First-principles data

When the gas-phase dissociation Mo(vtms)(CO)5⁻ (in loosely held pieces) → Mo(vtms)(CO)4⁻ + CO (vtms: vinyltrimethylsilane) is calculated with ωB97M-V//ωB97X-D3(BJ) (remark: not checked against measurements), the 0 K dissociation energy is 0.51 eV.